Simulation summary

| Crystal | Space group | Case | Theory | Remark | γ_surf [J/m2] | expt. |
|---|---|---|---|---|---|---|
| FePd3 | R-3m | (11-20) surface, 4.1 Å film | SevenNet-l3i5 (machine-learned potential) | - | 1.33 | - |
| CaNiGa2 | Cmcm | (110) surface, 3.7 Å film | SevenNet-l3i5 (machine-learned potential) | - | 0.80 | - |
| AgInZrTe3(010) slab | P2_1/m | t_film = 6.1 Å | GGA-PBEsol | - | 0.49 | - |
| Ti4GeC2Bi(11-20) slab | P-6m2 | t_film = 6.3 Å | HSE | doubtful: it includes the strain energy of another functional's geometry | 1.85 | - |
| Sc5Co2(001) slab | C2/c | t_film = 12.6 Å | HSE | doubtful: it includes the strain energy of another functional's geometry | 1.38 | - |
| aluminum (Al) | P4_132 | (001) surface, t_film = 8.7 Å | r2SCAN+D4 | - | 1.09 | Al (fcc, Fm-3m): mean surface energy 1.169 J/m² (polycrystal, ultrasonic measurement) |
| W3Te4(0001) slab | R-3 | t_film = 7.8 Å | GGA-PBEsol | - | 0.88 | - |
| GaB2P2Sb(11-20) slab | P3m1 | t_film = 3.6 Å | r2SCAN+D4 | doubtful: it includes the strain energy of another functional's geometry | 0.76 | - |
| Hf2ZrTiN2(010) slab | Amm2 | t_film = 7.5 Å | MS-PBEl | doubtful: it includes the strain energy of another functional's geometry | 2.28 | - |
| Fe5PtPdNi3 | Amm2 | (010) surface, 7.2 Å film | r²SCAN | doubtful: it includes the strain energy of another functional's geometry | 2.33 | - |
| dinickel boride (Ni2B) | Pnma | (001) surface, t_film = 12.5 Å | GGA-PBEsol | - | 2.50 | - |
| Sr6MgAg | I4/mmm | (100) surface, 11.4 Å film | GGA-PBEsol | - | 0.42 | - |
| ordered Mg0.8Zn0.2Rh(110) slab | P4/mmm | t_film = 4.3 Å | PET-OMAD-S (machine-learned potential) | - | 1.59 | - |
| MgY6Ru5(001) slab | Immm | t_film = 21.6 Å | r2SCAN+SOC | doubtful: it includes the strain energy of another functional's geometry | 1.67 | - |
| Sc2Ni3Si(10-10) slab | P6_3/mmc | t_film = 8.6 Å | r²SCAN | - | 1.99 | - |
| Cu2In2Sb(100) slab | C2/m | t_film = 17.2 Å | r²SCAN | doubtful: it includes the strain energy of another functional's geometry | 0.52 | - |
| SrCuS2 | Cmcm | (001) surface, 9.0 Å film | GGA-PBEsol | - | 0.60 | - |
| Pu2Pt2In(100) slab | P4/mbm | t_film = 3.8 Å | r²SCAN | not the ground state; doubtful: it includes the strain energy of another functional's geometry | 1.24 | - |
| NbPd(100) slab | C2/m | t_film = 4.5 Å | GGA-PBEsol | - | 1.96 | - |
| TiVW(100) slab | P4/nmm | t_film = 10.8 Å | LDA | doubtful: it includes the strain energy of another functional's geometry | 2.80 | - |
| ScRh3 | Pm-3m | (111) surface, 9.0 Å film | rVV10 | doubtful: it includes the strain energy of another functional's geometry | 2.04 | - |
| ordered PbS0.25Te0.75(100) slab | C2/m | t_film = 7.3 Å | PET-OMat-S (machine-learned potential) | - | 0.50 | - |
| Ta4Mo3 | R-3m | (0001) surface, 6.5 Å film | optB88-vdW | doubtful: it includes the strain energy of another functional's geometry | 3.06 | - |
| chromium (Cr) | Pm-3n | (001) surface, t_film = 10.7 Å | vdW-DF3-opt2 | doubtful: it includes the strain energy of another functional's geometry | 3.81 | Cr (Im-3m): mean surface energy 2.3 J/m² (at the melting point) |